DFT results

Q: What does r²SCAN+rVV10 give for Ag₃PS₄ (Pmn2₁)?
A: The G is 14 GPa and the Young's modulus is 40 GPa.